Calculated properties

crystal & space group & case & theory & remark & result & measured \\
\hline
Hf$_{2}$ZrGeO$_{8}$ & Amm2, no. 38 & - & PBE & doubtful: it includes the strain energy of another functional's geometry & formation energy per atom -2.89 eV atom⁻¹ & - \\
RbSbF6 & R-3 & on the lattice of CsSbF6 & SevenNet-l3i5 (machine-learned potential) & without LO-TO splitting & ω$_{max}$(Γ) 605 cm⁻¹ & - \\
beta-quartz SiO$_{2}$ & - & - & LDA & - & formation energy per atom -3.08 eV atom⁻¹ & SiO2 (alpha quartz, P3121): formation enthalpy = -910.94 kJ/mol, or -3.1471 eV/atom \\
SiSn & R3m & - & PBE & doubtful & DOS near E$_{F}$ (about ±0.2 eV) 0.128 states/eV per atom & - \\
Al & I$\bar{4}$3d, no. 220 & - & rSCAN & doubtful & DOS near E$_{F}$ (about ±0.2 eV) 0.372 states/eV per atom & - \\
AgCrSeTe & R3m, no. 160 & +1.5% biaxial strain in the (0001) plane & PBEsol & - & cell parameter a 4.368 angstrom; length of lattice vector c 19.14 angstrom; density 5.774 g/cm^3; nearest-neighbor distance averaged over all atoms 2.457 angstrom; minimum first-shell distance around Te 2.644 angstrom; longest Te–X distance (X = first-shell neighbor) 2.798 angstrom & - \\
In2GaAlO6 & R3 & +2.4% biaxial strain in the (0001) plane, other dimensions held & PBEsol & - & conduction-band effective mass 0.19 m0 & - \\
BaCa$_{2}$PbSe & P4/mmm, no. 123 & - & WC & without LO-TO splitting & ω$_{max}$(Γ) 295 cm⁻¹ & - \\